Computed values

Crystal  Symmetry  System  Functional  Remark  Result  observed
N1 Ni1 Pt1 Ru2  #123  external pressure of 10 GPa  LDA  -  electronic DOS in a window of about ±0.2 eV centered on the Fermi energy 1.212 states/eV per atom  -
Ag1 O2 Tl1  #166  -  PBEsol  -  electronic DOS in a window of about ±0.2 eV centered on the Fermi energy 0.254 states/eV per atom; mean Fermi velocity ⟨vF⟩ 2.327 10⁵ m/s; G_Hill 19.40 GPa; aggregate Young's modulus Y (VRH) 54.74 GPa; elastic stiffness coefficient c11 122.2 GPa; elastic stiffness coefficient c12 69.26 GPa  -
Al3 Co1 Pt2  #123  -  LAK  -  electronic DOS in a window of about ±0.2 eV centered on the Fermi energy 0.460 states/eV per atom  -
Fe3 Ta2 Ti1  #123  -  PBEsol+SOC  -  electronic DOS in a window of about ±0.2 eV centered on the Fermi energy 0.789 states/eV per atom; maximum site-projected spin moment 1.020 μ_B; magnitude of the largest atomic orbital magnetic moment 0.040 μ_B  -
Au1 H1  #186  -  WC  -  electronic DOS in a window of about ±0.2 eV centered on the Fermi energy 0.120 states/eV per atom  -
Ag1 Al1 Pt1 Rh1  #216  external pressure of 15 GPa  r2SCAN+SOC  -  electronic DOS in a window of about ±0.2 eV centered on the Fermi energy 0.542 states/eV per atom; mean Fermi velocity ⟨vF⟩ 4.453 10⁵ m/s  -
Ge2 Pb1 Si1  #38  uniaxial strain ∥ [100]: -0.8%  r2SCAN  -  electronic DOS in a window of about ±0.2 eV centered on the Fermi energy 0.064 states/eV per atom; strain energy 0.553 meV/atom; uniaxial normal stress (compression negative) -0.812 GPa  -
Mn2SnGe  I4mm  +3% biaxial strain in the (001) plane, other dimensions held  r2SCAN+SOC  -  electronic DOS in a window of about ±0.2 eV centered on the Fermi energy 0.789 states/eV per atom; mean Fermi velocity ⟨vF⟩ 1.299 10⁵ m/s; strain energy 26.51 meV/atom; average of the two in-plane principal stresses (tension taken as positive) 8.739 GPa  -
KNi2Se2  I4/mmm  on the lattice of KNi2S2  vdW-DF-cx  -  electronic DOS in a window of about ±0.2 eV centered on the Fermi energy 1.051 states/eV per atom  -
Nb3Ru2Mo4  P-3m1  -  HSE06  doubtful  electronic DOS in a window of about ±0.2 eV centered on the Fermi energy 0.755 states/eV per atom  -
Mn3Ge  P63/mmc  at 16 GPa  r2SCAN  -  electronic DOS in a window of about ±0.2 eV centered on the Fermi energy 0.613 states/eV per atom; spin polarization near the Fermi level -20.42 %; maximum site-projected spin moment 1.758 μ_B  Mn3Ge (hexagonal, P63/mmc) at ambient pressure: ordered moment 2 μB (for Mn, neutron diffraction)
Bi2 Cu1 Lu1  #129  -  PBEsol  -  electronic DOS in a window of about ±0.2 eV centered on the Fermi energy 0.330 states/eV per atom  -
rocksalt tantalum carbide  -  uniaxial strain ∥ [110]: +1.6%  PBEsol  -  electronic DOS in a window of about ±0.2 eV centered on the Fermi energy 0.308 states/eV per atom; mean Fermi velocity ⟨vF⟩ 9.637 10⁵ m/s; strain energy 4.461 meV/atom; uniaxial normal stress (compression negative) 8.256 GPa  -
Ga1 Ni1 Pd1 Ti1  #216  -  r2SCAN  -  electronic DOS in a window of about ±0.2 eV centered on the Fermi energy 0.790 states/eV per atom; mean Fermi velocity ⟨vF⟩ 3.021 10⁵ m/s; G_Hill 31.45 GPa; aggregate Young's modulus Y (VRH) 89.10 GPa; elastic stiffness coefficient c11 188.7 GPa; elastic stiffness coefficient c12 171.6 GPa  -
Ir8 Si1  #139  -  PBEsol+SOC  -  electronic DOS in a window of about ±0.2 eV centered on the Fermi energy 1.048 states/eV per atom  -
CsCl-type zinc oxide  -  -  WC  -  electronic DOS in a window of about ±0.2 eV centered on the Fermi energy 0.266 states/eV per atom; mean Fermi velocity ⟨vF⟩ 1.470 10⁵ m/s  -
orthorhombic iridium monosilicide  -  (001)-plane biaxial strain: +1.5%  HSE06  -  electronic DOS in a window of about ±0.2 eV centered on the Fermi energy 0.295 states/eV per atom  -
C4 Hf2 Sc1 V1  #10  (010)-plane biaxial strain: -4.5%  mBEEF  -  electronic DOS in a window of about ±0.2 eV centered on the Fermi energy 0.175 states/eV per atom  -
ScRh4In3  R-3m  +4.5% shear strain between [1-100] and [0001]  r2SCAN  doubtful: the average over energy may be far from the value at the Fermi level itself, and can even change the other way  electronic DOS in a window of about ±0.2 eV centered on the Fermi energy 0.464 states/eV per atom  -
Au1 Hf3 N1  #221  (110)-plane biaxial strain: +1%  OFR2  -  electronic DOS in a window of about ±0.2 eV centered on the Fermi energy 0.528 states/eV per atom; strain energy 2.861 meV/atom; average of the two in-plane principal stresses (tension taken as positive) 2.992 GPa  -
Hf1 Pt1 Sn1 Te6  #156  external pressure of 4.5 GPa  rev-vdW-DF2  -  electronic DOS in a window of about ±0.2 eV centered on the Fermi energy 0.471 states/eV per atom  -
Fe5 Ni1 Pd1 Pt1  #38  (001)-plane biaxial strain: +1%  PBEsol  -  electronic DOS in a window of about ±0.2 eV centered on the Fermi energy 0.888 states/eV per atom; spin polarization near the Fermi level -49.26 %; maximum site-projected spin moment 2.684 μ_B; strain energy 1.220 meV/atom; average of the two in-plane principal stresses (tension taken as positive) 1.631 GPa  -
Ir2 Ni1 Sn1  #123  -  LDA  -  electronic DOS in a window of about ±0.2 eV centered on the Fermi energy 0.844 states/eV per atom; mean Fermi velocity ⟨vF⟩ 3.341 10⁵ m/s; G_Hill 112.8 GPa; aggregate Young's modulus Y (VRH) 296.9 GPa; elastic stiffness coefficient c11 403.6 GPa; elastic stiffness coefficient c12 184.4 GPa  -
Hf1 Ir1 Si1  #189  constrained to the TiIrSi lattice  r2SCAN  -  electronic DOS in a window of about ±0.2 eV centered on the Fermi energy 0.393 states/eV per atom  -